Simulation summary

tetragonal GdAu₄C₄ [No. 134] / PBE+U / unit-cell parameter a: 8.933 Å / cell parameter along the c axis: 4.357 Å
tetragonal Ba₄Fe₂CuBi₈ [No. 121] / GGA-PBE / unit-cell parameter a: 6.601 Å / cell parameter along the c axis: 23.16 Å
GaAlSe3 [C2/m] / GGA-PBE / unit-cell parameter a: 16.45 Å / b: 3.858 Å / cell parameter along the c axis: 7.466 Å / volumetric mass density: 4.795 g cm⁻³ / average distance from each atom to its closest neighbor: 2.471 Å / lattice angle β of the conventional cell: 102.8 deg
orthorhombic Ta₃NbSe₁₆I₂ [No. 22] / GGA-PBEsol / unit-cell parameter a: 12.76 Å / b: 13.30 Å / cell parameter along the c axis: 13.38 Å / volumetric mass density: 6.296 g cm⁻³ / average distance from each atom to its closest neighbor: 2.524 Å